Task: estimate the PBE result for GeSnSi2O8 (P3).
Answer: theoretical band gap 2.77 eV

Q: What does PBE give for ZnSiO3 (Ibam) (+2% biaxial strain in the (100) plane, other dimensions held)?
A: The theoretical band gap is 3.32 eV.

Q: What does HSE06@PBE give for ordered Ge1.5Si1.5N4 (R3, no. 146) (-2.4% [0001] uniaxial strain)?
A: The theoretical band gap is 4.59 eV.

Task: estimate the PBEsol result for NaMoO2 (R-3m) (+1.5% biaxial strain in the (11-20) plane, other dimensions held).
Answer: theoretical band gap 0.00 eV

Q: What does HSE06@PBE give for Ca2HfSnO6 (Pmm2)?
A: The theoretical band gap is 4.98 eV.

Q: What does HSE06@PBE give for Sn2S3Se (Ima2) (+1% biaxial strain in the (001) plane)?
A: The theoretical band gap is 1.47 eV.

Task: estimate the HSE06@PBE result for ordered In0.5Ga0.5Se (P3m1, no. 156) (under biaxial strain of +0.75% in the (0001) plane).
Answer: theoretical band gap 1.02 eV

Task: estimate the PBEsol result for SrCaNi4As4 (C2/m, no. 12) (+1% [100] uniaxial strain).
Answer: theoretical band gap 0.00 eV

Task: estimate the PBE result for AgCuGa (I4mm, no. 107).
Answer: theoretical band gap 0.00 eV

Task: estimate the LDA result for FeNiB2 (Pmn21, no. 31) (+1.5% [100] uniaxial strain).
Answer: theoretical band gap 0.00 eV

Task: estimate the optB88-vdW result for Sc4IrCuZn2 (R-3m, no. 166) (in the Lu4IrCuZn2 lattice).
Answer: theoretical band gap 0.00 eV

Task: estimate the PBE result for Zn2HfSnO6 (R3, no. 146).
Answer: theoretical band gap 2.49 eV